Crystal & Symmetry & Theory & Calculated smallest direct gap [eV] & expt. \\
\hline
ordered GaP$_{0.8}$As$_{0.2}$ & Imm2 & HSE06@PBE & 2.075 & GaP0.8As0.2 (alloy, F-43m): smallest direct gap 2.44 eV (polycrystal, 1e+17 carriers per cm³, 300 K, electroreflectance) \\